At the r2SCAN ΔSCF on r2SCAN+rVV10 geometries level, a Cl atom (bonded to Cl, and to Si of the surface) of intact adsorbed Cl2 on clean β-Si3N4(0001) surface (coverage 0.67 × 10¹⁴ cm⁻²) (remark: not checked against measurements; the surface is metastable, as it has a lower form; at best metastable, as a reacted form is lower) shows a Cl 2p3/2 XPS shift, initial-state part (ref. Cl bonded to Cl in Cl2 gas) of 1.43 eV.
According to r2SCAN ΔSCF on r2SCAN+rVV10 geometries, a Cl atom (bonded to Hf) of intact adsorbed HfCl4 on adsorbate-free Pd (111) facet (coverage 0.95 × 10¹⁴ cm⁻²) (remark: not checked against measurements) has a Cl 2p3/2 BE shift, initial-state part (adsorbate-free surface WF added, reference: Cl bonded to Hf in gas-phase HfCl4) of -1.05 eV.
At the r2SCAN ΔSCF on r2SCAN+rVV10 geometries level, a Cl atom (bonded to Cl) of intact adsorbed Cl2 on clean In0.5Ga0.5As(110) (coverage 0.69 × 10¹⁴ cm⁻²) (remark: not checked against measurements; the alloy is an ordered stand-in; at best metastable, as a reacted form is lower) shows a Cl 2p3/2 XPS shift, initial-state part (ref. Cl bonded to Cl in Cl2 gas) of -2.51 eV.